PBEsol run on TaW₂Si₂C₅ (P3m1) finished: calculated E_g = 0.00 eV
PBEsol run on TiNbMoCu5 (P4/mmm) finished: resistivity ρ at 300 K = 31.5 uOhm cm
r²SCAN run on Zr₂Ta₂GeSi (P4mm) finished: lattice constant a = 3.787 Å, unit cell dimension c = 7.484 Å, mass density = 9.982 g cm⁻³, mean nearest-neighbor separation = 2.631 Å
r²SCAN run on Al3As2Sb (Imm2) finished: electron effective mass = 0.33 m_e
SCAN+rVV10 run on chalcopyrite CdSnAs2 (I-42d) finished: formation energy = -0.12 eV atom⁻¹ [expt.: formation enthalpy -60.7 kJ/mol, or -0.157 eV/atom]
r2SCAN+D3(BJ) run on CO2 (R-3c) finished: mass density = 1.750 g cm⁻³, mean nearest-neighbor separation = 1.160 Å [expt.: CO2 (solid, Pa-3): density 1.56 g/cm³ (solid)]
GW (G0W0@r2SCAN) run on silver lead sulfide Ag₂Pb₂S₃ (C2/m) finished: calculated smallest direct gap = 1.591 eV
PBEsol run on intermetallic WGaAl₂ (I4/mmm) finished: cell volume per atom = 14.8 Å^3/atom